Simulation summary

Task: estimate the r2SCAN+rVV10 result for a lone Ru adatom on TiN(111) with F filling all the sites that the next N layer would occupy (remark: this method missed its lab check on barriers; an idealized termination).
Answer: adatom migration barrier for hopping in the most favourable direction 1.102 eV

Task: estimate the RPBE + harmonic transition-state theory on rescaled rev-vdW-DF2 geometries and vibrations result for outward hydrogen transport at the WSi2(112) surface (tetragonal phase, Si termination) (1.2 H atoms/nm², from its most stable site up to 2.15 Å deep to that on the surface, no tunneling) (remark: not checked against measurements).
Answer: log10 k (k in s⁻¹) at 200 °C 7.8, log10 k (k in s⁻¹) at 300 °C 8.8 and log10 k (k in s⁻¹) at 400 °C 9.5

Task: estimate the transition-state theory on HSE06-D3(BJ)//r2SCAN+rVV10 with a ωB97M-V cluster correction result for the reaction H(g) + Cl* → HCl(g) (abstraction by a radical) at a surface Si atom on biaxially strained Cl-covered Si(001)-(2×1), ε = −1.5% (2.29 nm² cell) (remark: r2SCAN+rVV10 missed its lab check on barriers).
Answer: lg(r/s⁻¹) per free surface site, gas → TS, 1 Torr, 400 °C 1.8, lg(r/s⁻¹) per free surface site, gas → TS, 1 Torr, 600 °C 2.8, lg(r/s⁻¹) per free surface site, gas → TS, 1 Torr, 800 °C 3.4 and lg(r/s⁻¹) per free surface site, gas → TS, 1 Torr, 1000 °C 3.8

Task: estimate the RPBE on r2SCAN geometries result for a substitutional Mn impurity at the C site in TiC [#225].
Answer: μ(Mn) 1.66 μB

Q: What does rev-vdW-DF2 give for surface-bound NH2 on the Ni-terminated (100) plane of delta-phase Ni2Si (unit-cell axes b < a < c) (1.05 nm² cell) (remark: not checked against measurements)?
A: The average formation energy per adsorbate at a coverage of 1.0 nm⁻², relative to gas-phase NH3 and H2 is -0.80 eV, the average formation energy per adsorbate at a coverage of 3.8 nm⁻², relative to gas-phase NH3 and H2 is -0.64 eV, the average formation energy per adsorbate at a coverage of 5.7 nm⁻², relative to gas-phase NH3 and H2 is -0.51 eV, the average formation energy per adsorbate at a coverage of 7.6 nm⁻², relative to gas-phase NH3 and H2 is -0.39 eV and the average formation energy per adsorbate at a coverage of 9.6 nm⁻², relative to gas-phase NH3 and H2 is -0.24 eV.

Task: estimate the r2SCAN ΔSCF on r2SCAN+rVV10 geometries result for a Cl atom (bonded to Si, and to Ta of the surface) of intact adsorbed SiMe3Cl on TaN(100) (cubic, clean, distorted) (coverage 0.65 per nm²) (remark: its lab check passed, but had no case like this; the thin slab distorts; the surface is metastable, as it has a lower form; the slab is probably too thin, so it may be 0.4 eV off; at best metastable, as a reacted form is lower; the hole is probably overscreened in this small cell).
Answer: Cl 2p3/2 BE (vs. EF, one-point calibration to experiment) 201.36 eV

Q: What does r2SCAN-D4//ωB97X-D3(BJ) give for the reaction SiHFClBr(g) + e⁻ → SiFClBr(g) + H⁻(g) (remark: not checked against measurements)?
A: The thermochemical threshold Eth(0 K) is 3.05 eV.

Task: estimate the PBE0-D3(BJ)//ωB97X-D3(BJ) result for the gas-phase dissociative electron attachment e⁻ + SnH2(tBu) → SnH2 + tBu⁻ (remark: not checked against measurements).
Answer: thermochemical threshold Eth(0 K) 1.54 eV

Q: What does HSE06 + Boltzmann transport with a constant relaxation time give for Pd2As [P-62m] (r2SCAN structure) (remark: the same calculation in r2SCAN missed its lab check on Hall coefficients for a constant mean free path)?
A: The initial slope dρ_H/dB of the ordinary Hall resistivity for B ∥ a at 295 K (negative if electron-like) is 0.228 ×10⁻¹⁰ m³/C, the initial slope dρ_H/dB of the ordinary Hall resistivity at 295 K for B ∥ c (negative if electron-like) is 0.572 ×10⁻¹⁰ m³/C and the ordinary RH at 295 K (low-field limit, directional average, negative if electron-like) is 0.343 ×10⁻¹⁰ m³/C.

Task: estimate the ωB97M-V//PBE0-D3(BJ) result for the gas-phase reaction Hf(CH3O)(MeCp)2(CH3) → Hf(cyclo[C(CH2)CHCHCHCH])(MeCp)(CH3) + CH3OH (remark: this method missed its lab check on main-group barriers; the saddle lies below the separated products).
Answer: single-step activation enthalpy at 298 K 200.1 kJ/mol

Q: What does CCSD(T)//PBE0-D3(BJ) give for the gas-phase reaction SiMe3(NEt2) → SiMe2(NEt2) + Me?
A: The ΔH_diss(298 K) of the bond is 376.1 kJ/mol.

Q: What does GGA-PBEsol give for the step running along the [1-10] direction on the (110) facet of W [No. 229] (unreconstructed, one layer high, from the vicinal (5 5 -2) surface with terraces 7.9 Å wide) (remark: the same calculation in r2SCAN+rVV10 missed its lab check)?
A: The step energy per repeat unit along the edge is 1044 meV and the step formation energy β per unit length is 233.9 meV/Å.

Q: What does HSE06-D3(BJ)//r2SCAN+rVV10 with a ωB97M-V cluster correction give for the reaction O-SiH2(NHtBu)* + H → O-SiH2* + tBuNH2 (ligand's removal by a hydrogen atom; following O-H* + SiH2(NHtBu)2 → O-SiH2(NHtBu)* + tBuNH2; the grafted Si is bonded to one O of the surface) on α-cristobalite SiO2(101) with 4.9 single silanols per nm² (1.63 nm² cell) (remark: not checked against measurements; the saddle covers only part of the step)?
A: The maximum uphill energy along the full pathway through desorption, from any state to any later one is 0.66 eV.

Q: What does DD-RSH-CAM + a hydrogenic model with r2SCAN's band mass give for aluminum at an interstitial site (Al_i) in N5Ta3 [No. 63] (remark: a lower state may be missing; this method missed its lab check)?
A: The charge-state transition level (2+/3+) referenced to the VBM is 2.27 eV, the charge-state transition level (2+/3+) under the CBM is 0.03 eV, the charge-state transition level (+/2+) referenced to the VBM is 2.29 eV, the charge-state transition level (+/2+) under the CBM is 0.01 eV, the charge-state transition level (0/+) referenced to the VBM is 2.30 eV and the charge-state transition level (0/+) under the CBM is 0.00 eV.

Q: What does r²SCAN give for an O atom (bonded to 3 In; 3.31 Å from the defect) at interstitial H (charge -1; as a hydroxyl; nearest metals Ga at 2.5 Å, In at 2.8 Å, Zn at 2.8 Å, Zn at 3.2 Å and Ga at 3.3 Å) in a-InGaZnO (In:Ga:Zn = 3:1:2) (remark: such values missed their lab check; a learned potential made the glass; it may ionize in a larger cell; metals trap two of the electrons, and in HSE06 such forms are almost never as stable as charge +1)?
A: The ¹⁷O quadrupolar coupling constant C_Q is 4.29 MHz and the asymmetry parameter of the nuclear quadrupole interaction is 0.35.

Q: What does binary-encounter-Bethe (BEB) theory on Hartree-Fock orbitals with an ωB97M-V threshold give for gaseous SiHMeCl2 (name: dichloro(methyl)silane) (remark: not checked against measurements)?
A: The σ_max (total electron-impact ionization) is 12.0 Å² and the energy of the electron-impact ionisation cross-section maximum is 70 eV.

Task: estimate the optB88-vdW//rev-vdW-DF2 result for the reaction 1/2 [NiCl2]2(g) + 3 SiH4(g) → NiSi2(s) + SiCl2(g) + 6 H2(g) (remark: this method missed its lab check, putting depositions too far uphill).
Answer: reaction energy (electronic) -2.11 eV, free energy change of the reaction at 200 °C, 1 bar of each gas -4.01 eV, free energy change of the reaction at 300 °C, 1 bar of each gas -4.35 eV and free energy change of the reaction at 400 °C, 1 bar of each gas -4.72 eV

Q: What does PBEsol ΔSCF on r2SCAN+rVV10 geometries give for a Hf atom (bonded to 4 F, and to 3 O of the surface) of intact adsorbed HfF4 on hydroxylated (0001) surface of α-Al2O3 with a bridging OH density of 15.3 nm⁻² (coverage 0.73 per nm²) (remark: not checked against measurements; less sure for a transition metal in a compound)?
A: The Hf 4f7/2 XPS peak shift in binding energy, referenced to Hf with 4 bonded F neighbours in HfF4 vapour is -4.40 eV.

Q: What does r²SCAN give for Pt on Ga's site in zinc-blende GaAs [F-43m] (net spin 0 μB at charge -1 and 1 μB at charge -2) (remark: the spin is unsure; this method missed its lab check)?
A: The charge-state transition level (2-/-) referenced to the VBM is 0.95 eV and the charge-state transition level (2-/-) under the CBM is 0.01 eV.

Task: estimate the r2SCAN on HSE06 geometries result for N on O's site in rutile SnO2 [P42/mnm] (charge +2, spin 1/2, about C1 symmetry, nucleus: Sn with 6 O at 2.04 to 2.09 Å, 4.31 Å from the atom with the most spin) (remark: this charge is never the stable one).
Answer: spin density integrated over the atom's Voronoi cell 0.000 electrons

Q: What does r2SCAN+rVV10 give for polar orthorhombic (Pca21) ZrO2 ((101) film at +1% biaxial strain) (remark: not checked against measurements)?
A: The a lattice parameter is 5.275 Å, the unit-cell dimension along the b axis is 5.111 Å and the unit-cell parameter c is 5.087 Å.

Task: estimate the ωB97M-V/SMD//B3LYP-D4 result for aqueous-phase scission of the silicon–oxygen bond in Si(OH)3-OSi(OH)3 (a molecular model for SiO2) by the F⁻ ion (1 further explicit water, etchant at 1 mol/L, associative path) (remark: this method missed its lab check; with so few waters the separated reactants lie too high, so the etchant seems too reactive).
Answer: gas-phase electronic contribution to the activation free energy at 25 °C 67.6 kJ/mol, solvation contribution to the Gibbs free energy of activation (implicit solvent, 25 °C) -15.1 kJ/mol, zero-point vibrational energy (ZPVE) contribution to the Gibbs energy of activation at 25 °C -3.0 kJ/mol, ΔH_therm contribution to ΔG‡(25 °C) 0.8 kJ/mol and entropic barrier −TΔS‡ at 25 °C -2.9 kJ/mol

Q: What does ωB97M-V//r2SCAN+rVV10 give for the reaction O-H* + HfCp(NMe2)3 → O-Hf(C5H5)(NMe2)2* + HNMe2 (HfCp(NMe2)3 = (cyclopentadienyl)tris(dimethylamido)hafnium) at a full inhibitor layer of 3-hexyne (bound by hexyne + H* → C6H11*; 2.5 per nm²) on a-HfO2 (6.7 OH/nm²) (1.19 nm² cell) (remark: not checked against measurements; a surface atom is drawn up, over an unknown barrier; an unconfirmed saddle; one patch of a glass that a learned potential made)?
A: The apparent activation energy relative to the separated reactants is 1.30 eV, the activation barrier relative to the adsorbed state is 2.18 eV and the ΔETS = ETS(with inhibitor) − ETS(without inhibitor), best site on each surface is 3.11 eV.

Task: estimate the rev-vdW-DF2 on r2SCAN+rVV10 geometries result for one N2 molecule in amorphous phase of Si4O5N2 (at one cell's lowest site, centred 2.75 Å from the nearest atom of the undisturbed glass, closest contact N to O 2.72 Å) (remark: not checked against measurements; a learned potential made the glass).
Answer: solution energy (relative to the free gas, negative if bound) -0.04 eV

Task: estimate the rev-vdW-DF2 result for an ordered monolayer of the phosphonic acid C6H7O3P (R-PO(OH)2 → RPO3H* + ½ H2, R = phenyl) on Mo(110) (clean surface) (4.77 molecules per nm², 2 per cell) (remark: not checked against measurements).
Answer: energy of reaction per attached molecule starting from the unfunctionalised substrate and the gas (negative if downhill) -3.23 eV, grafting energy per unit area from the vapour onto the ungrafted surface (negative = favourable) -15.4 eV/nm² and φ (uncoated substrate) 4.83 eV

Q: What does one-shot HSE06 on r2SCAN+rVV10 orbitals and geometries give for an unsupported (101) slab of rutile TiO2 (space group P42/mnm) containing 6 cation layers (in-plane lattice relaxed, with areas as cut, bare) (remark: not checked against measurements; one-shot gaps come out too wide in this compound; the k-mesh can miss a band edge)?
A: The electron affinity from the bulk CBM, averaged over both surfaces is 3.77 eV.

Task: estimate the ωB97M-V/SMD//B3LYP-D4 with 12 explicit outer waters result for the aqueous equilibrium [Cr(H2O)6]³⁺ + C3H4N2 ⇌ [Cr(C3H4N2)(H2O)5]³⁺ + H2O (ligand, in any protonation state: pyrazole) (remark: this method missed its lab check; the method's mean absolute error on like measurements is 1.8 log units).
Answer: decadic logarithm of the complexation constant at 25 °C 4.3 and standard free energy of reaction (ΔG°_r, 25 °C) -24.8 kJ/mol

Q: What does r²SCAN give for an O atom (bonded to 2 Ga and 1 Zn; 2.59 Å from the defect) at an O vacancy (charge +2; the missing O was bonded to 3 Ga; nearest metals Ga at 1.7 Å, Ga at 1.9 Å, Zn at 3.1 Å, Zn at 3.3 Å and Ga at 3.4 Å) in a-InGaZnO (In:Ga:Zn = 1:3:2) (remark: not checked against measurements; a learned potential made the glass; includes a lasting rearrangement of the glass; without the cell's charged background, about 0.2 eV higher per unit of positive charge; with the core hole its sign may differ)?
A: The O 1s XPS binding energy shift (initial-state approximation) referenced to the mean of all O sites in the defect-free film is 0.15 eV and the ΔEB(O 1s, initial state) with respect to the same site in the defect-free cell is 0.10 eV.

Task: estimate the r2SCAN ΔSCF on HSE06 geometries result for an Al atom (bonded to 5 O at 1.75 to 2.07 Å; 2.2 Å from the defect's centre; 2.9 Å into the amorphous Al2O3 from the interface) at an O vacancy (charge +2; 5.2 Å into the amorphous Al2O3 from the interface) in a stack of amorphous Al2O3 on amorphous InGa3Zn2O8 (remark: atoms' shifts narrowly missed their lab check; one small model of the interface; the frozen core made Al's shifts 12% off in test molecules).
Answer: Al 2p core-level shift with respect to the mean binding energy in the interior of a-Al2O3 without the defect 1.24 eV

Task: estimate the r2SCAN+rVV10//rev-vdW-DF2 result for Ti(N(CH3)2)* → Ti* + N(CH3)2* on the Al-terminated Al3Ti(110) surface (remark: this method puts whole depositions too far uphill; the program warned about an electronic state).
Answer: reaction energy with each species adsorbed separately 0.47 eV

Task: estimate the r2SCAN-D4//ωB97X-D3(BJ) result for F-atom loss on electron ionization of gaseous BFCl2 (products: BCl2⁺ + F + 2 e⁻) (remark: not checked against measurements).
Answer: thermochemical threshold Eth(0 K) 14.40 eV

Task: estimate the PBE0-D3(BJ)//ωB97X-D3(BJ) result for gaseous InMe2(vinyl) (name: dimethyl(vinyl)indium) (remark: not checked against measurements).
Answer: vertical IE 8.85 eV, AIE 7.98 eV, adiabatic EA 0.35 eV and E(neutral) − E(anion) at the anion's equilibrium geometry 1.07 eV